Simulation summary

Crystal  Symmetry  Case  Theory  Result
beta-silicon nitride  P6₃/m  Au replacing Si (Au_Si)  HSE  nearest-neighbour Au–N distance, charge state +1 1.93 Å; Δr(Au) from the lattice site, q = +1 0.35 Å; nearest-neighbour Au–N distance, charge state 0 1.94 Å; Δr(Au) from the lattice site, q = 0 0.37 Å; nearest-neighbour Au–N distance, charge state -1 1.96 Å; Δr(Au) from the lattice site, q = -1 0.37 Å
wurtzite GaN  P63mc  interstitial Au  DD-RSH-CAM  nearest-neighbour Au–N distance, charge state +1 1.95 Å